crystal	symmetry	method	larger of the electron and hole Fröhlich coupling constants
LaYO2(O2)	Cm	PBEsol's bands and phonons, by Fröhlich's formula	3.8